DFT results

According to rev-vdW-DF2, Sc(CH3NCH2)(N(CH3)2) adsorbed on Sc/Si-terminated ScSi(010) (axes c < a < b) has a net Bader charge of the adsorbate of -0.65 e, a work-function difference between the surface with and without the adsorbate, one adsorbate per 1.16 nm² of -0.20 eV and a highest adsorbate normal-mode frequency (harmonic approximation) of 2967 cm⁻¹.
According to rev-vdW-DF2, SiH3SiHSiH3 adsorbed on Si-terminated HfSi(210) (axes b < c < a) has a net Bader charge of the adsorbate of -0.93 e, a work-function difference between the surface with and without the adsorbate, one adsorbate per 1.07 nm² of -0.03 eV and a highest adsorbate normal-mode frequency (harmonic approximation) of 2164 cm⁻¹.